First-principles data

We ran MACE-MPA-0 (machine-learned potential) on a Zn₃Se₂Te(10-10) slab in P6₃mc (3.5 Å film) and found that its surface energy per unit area is 0.2 J/m2.
We ran BEEF-vdW on the (010) surface of Sc4NS in C2/m (6.7 Å film) (remark: doubtful: it includes the strain energy of another functional's geometry) and found that its surface energy per unit area is 1.4 J/m2.